Computed values

According to SG4, TaScN2O (Ima2) has an electron effective mass m* of 0.41 m₀. At the r2SCAN level, MgZnHgO3 (P2/m) shows an electron effective mass m* of 0.36 m₀. According to PBEsol, Cd2CaCs2Te4 (C2/m) (remark: doubtful) has an electron effective mass m* of 0.40 m₀. According to mTASK, KTlGeCl6 (F-43m) has an electron effective mass m* of 0.80 m₀. At the HSE06 level, ordered In0.2Ga0.2Al0.6As (Imm2) shows an electron effective mass m* of 0.11 m₀. According to PBEsol, TiTlAuAg2Se4 (P-42m) has an electron effective mass m* of 0.87 m₀. At the LDA level, InScMo2O8 (P-3m1) (remark: doubtful) shows an electron effective mass m* of 1.30 m₀. According to MS-PBEl, Al2Ga2N3P (Cmm2) (remark: doubtful: the gap is so narrow that the bands may be inverted) has an electron effective mass m* of 0.25 m₀. According to PBEsol, Ca2LiSbO (P4/mmm) (remark: doubtful: the gap is so narrow that the bands may be inverted) has an electron effective mass m* of 0.08 m₀. According to HSE06, Bi3Al3Cd2ZnTe3 (Cm) has an electron effective mass m* of 0.04 m₀. At the r2SCAN level, La2MgSiO6 (R-3) shows an electron effective mass m* of 0.89 m₀. At the MS-PBEl level, BiAlCa2O6 (R3) shows an electron effective mass m* of 0.59 m₀. At the r2SCAN level, LiGeP (R3m) shows an electron effective mass m* of 0.30 m₀. At the SOGGA level, Pb3Mg2S3Se2 (R-3m) shows an electron effective mass m* of 0.26 m₀. According to PBEsol, TlSe-type InKS2 has an electron effective mass m* of 0.28 m₀. At the HISS level, ZnCoPb2O2Se2 (P3m1) (remark: not the ground state) shows an electron effective mass m* of 0.40 m₀.